LDA on r2SCAN+rVV10 geometries run on unsupported 6-cation-layer (001) slab cleaved from ferroelectric o-ZrO2 (Pca21), P ∥ c, 1×2 supercell of area 53 Å², 2 OH⁻/H⁺ adsorbate pairs on the +/− polar faces, 1 Zn on Zr sites plus 1 V_O, dopants in the first cation layer at the − face (remark: not checked against measurements) finished: incorporation energy of Zn from wurtzite ZnO, with monoclinic ZrO2 as by-product = -0.235 eV per Zn
PBEsol on r2SCAN+rVV10 geometries run on β-Ga2O3 film (C2/m phase, (100) orientation, free-standing, 6 cation layers), Miller indices for a 12.2 × 3.0 × 5.8 Å cell, 2×1 supercell, unpassivated, 2 Zn_Ga + 1 V_O per 35 Å² cell, dopants in the surface cation layer (remark: not checked against measurements) finished: solution energy (taking up wurtzite ZnO and giving off β-Ga2O3) = 0.393 eV per Zn, change in vacuum-level offset upon doping (face nearer the dopants minus far face) = -0.28 eV